First-principles data

Q: What does r²SCAN give for a Ga atom (with a share of the trapped electrons; neighbours O at 1.84, 1.89 and 1.99 Å; nearest metal In at 2.81 Å; 1.64 Å from the defect) at an O vacancy (charge 0; the missing O was bonded to 2 In and 1 Ga; nearest metals Ga at 1.6 Å, In at 1.8 Å, In at 2.4 Å, Ga at 3.3 Å and Zn at 3.4 Å) in non-crystalline InGaZnO4 formed by cooling at 3 kelvin per picosecond (remark: a learned potential made the glass)?
A: The gain of s electrons in the atom's sphere (relative to the same atom without the defect) is 0.09.

Task: estimate the r²SCAN result for a Zn atom (with a share of the trapped electrons; neighbours O at 1.94, 1.97 and 1.99 Å; nearest metal Ga at 2.49 Å; 2.74 Å from the defect) at interstitial H (charge -1; as a hydroxyl; nearest metals Ga at 2.5 Å, Ga at 2.5 Å, Zn at 2.6 Å, Zn at 2.7 Å and Ga at 3.1 Å) in non-crystalline Ga-Zn oxide of metal composition Ga:Zn = 2:1 (remark: a learned potential made the glass; metals trap two of the electrons, and in HSE06 such forms are almost never as stable as charge +1; includes a lasting rearrangement of the glass).
Answer: gain of s electrons in the atom's sphere (relative to the same atom without the defect) 0.06